First-principles data

* rutile GeO2 in P42/mnm, No. 136, F_O-Sb_Ge associate, charge 0, atom: Sb with 5 O at 2.02 to 2.16 Å and 1 F at 2.35 Å, part of the defect: HSE06 ΔSCF on r2SCAN geometries (remark: such values missed their lab check, which had only other elements) Sb 3d BE shift referenced to the antimony-on-germanium defect with charge +1 -2.47 eV
* amorphous In-Ga-Zn-O (In:Ga:Zn = 2:3:1), O atom (bonded to 1 In, 1 Ga and 1 Zn; 3.02 Å from the defect) at an O vacancy (charge +2; the missing O was bonded to 2 In, 1 Ga and 1 Zn; nearest metals In at 2.3 Å, Zn at 2.3 Å, In at 2.9 Å, Ga at 2.9 Å and Ga at 3.4 Å): LAK on r2SCAN geometries (remark: such values missed their lab check; a learned potential made the glass) nuclear quadrupole coupling constant C_Q of ¹⁷O 4.09 MHz
* β-Si3N4 in P63/m, Hf on Si's site next to Hf on Si's site, in its lowest form at each charge: HSE06 (remark: not checked against measurements) lowest principal value of the force dipole tensor at defect charge q = 0 (positive when it dilates the crystal) 27.8 eV, intermediate eigenvalue of the elastic dipole tensor in charge state 0 (positive for lattice expansion) 36.4 eV, largest principal value of the elastic dipole tensor in charge state 0 (positive for lattice expansion) 50.1 eV
* GaN with SiO2 films on its polar faces, N vacancy (charge +3; 3.9 Å into the GaN from the interface at the Ga face (0001) of GaN; nearest its centre are Ga at 2.4 Å, Ga at 2.4 Å and Ga at 2.5 Å) in a stack: PBEsol on HSE06 geometries (remark: atoms' shifts narrowly missed their lab check; one small model of the interface; an unsure alignment) initial-state N 1s shift from the defect for the 2nd highest-valued of 3 atom sorts at 3.2 Å from the defect's centre, averaged over 4 atoms 1.32 eV, defect-induced initial-state N 1s binding-energy shift for one atom 3.2 Å from the defect center (highest value among 3 site types at that distance) 1.45 eV, initial-state Ga 2p BE with the defect minus that without it, for one atom 3.2 Å from the defect center 1.37 eV, initial-state ΔBE(N 1s) due to the defect (avg. of 2 atoms, 3.3 Å from defect center) 1.20 eV, initial-state N 1s BE with the defect minus that without it, for one atom 3.4 Å from the defect center 1.40 eV
* N on O's site near the interface of amorphous HfO2 on amorphous InGaZn4O7, 4.0 Å into the amorphous InGaZn4O7 from interface 2, at a site bonded to 1 Ga + 2 Zn: r²SCAN (remark: one site in one model; one charge is only metastable; the glass itself may hold the carrier; includes a wider rearrangement of the stack; not converged with the cell's size; an unsure charge correction; the same calculation in HSE06 missed its lab check) defect level (+5/+4) above E_V of a-InGaZn4O7 1.41 eV
* wurtzite AlN in P63mc, Ti on Al's site next to Y on Al's site, charge -1, spin 1, about Cs symmetry, nucleus: Ti with 5 N at 2.04 to 2.69 Å, part of the defect and with the most spin: HSE06 (remark: transition-metal guests' couplings missed their lab check; much of the isotropic part may be the PAW potential's error; the orbital term is left out, and may be large) principal value of A(⁴⁷Ti) with the smallest magnitude 19.3 MHz, ⁴⁷Ti hyperfine matrix eigenvalue with the second-largest absolute value 34.7 MHz, ⁴⁷Ti principal hyperfine coupling constant (largest in magnitude) 36.4 MHz, core spin-polarisation contribution to the ⁴⁷Ti Fermi contact term 42.8 MHz
* shorted FeCAP made of (001)-oriented Pca21 Hf0.5Zr0.5O2 and (111)-oriented, titanium-terminated TiN electrodes, 8 cation planes thick, ordered alloy, rock-salt TiN strained to fit the film, abrupt single-domain model, polarization counted from cubic fluorite, with W in place of all the outermost cations and 1 O added for each outermost cation at its top interface, polarized toward the top interface, planes counted from the interface that the polarization points away from: r2SCAN+rVV10 (remark: not checked against measurements) out-of-plane polar cation–anion displacement δ_z in cation plane 2 0.32 Å, out-of-plane polar cation–anion displacement δ_z in cation plane 3 0.33 Å, out-of-plane polar cation–anion displacement δ_z in cation plane 4 0.34 Å, out-of-plane polar cation–anion displacement δ_z in cation plane 5 0.35 Å, out-of-plane polar cation–anion displacement δ_z in cation plane 6 0.35 Å, out-of-plane polar cation–anion displacement δ_z in cation plane 7 0.38 Å
* SiGe (F-43m) at 6.25% O occupancy of the Ge site (1.5×10²¹ O atoms per cm³), ordered alloy, periodic array of neutral dopants, at the undoped r2SCAN lattice, site symmetry mm2, no spin-orbit coupling: LAK on r2SCAN geometries (remark: not checked against measurements; the host is distorted throughout the cell; the valence band edge is ill-defined) doping-induced shift of the lowest sublevel of the split valence band edge -0.367 eV, spectral weight of the lowest sublevel of the split valence band edge 39 %, E_v(doped) − E_v(undoped) for the second-lowest sublevel of the split edge 0.153 eV, share of the valence-band-edge spectral weight in the second-lowest split level 28 %, doping-induced energy shift of the 3rd-lowest sublevel of the split valence band edge 1.114 eV, spectral weight of the third-lowest level into which the valence band edge splits 16 %